Compound, Space group, System, Method, Calculated minimum direct band gap [eV]
GeSi7, No. 35, on the lattice of SnSi7, r2SCAN, 0.524
KHBr2, No. 140, -, HLE17, 5.977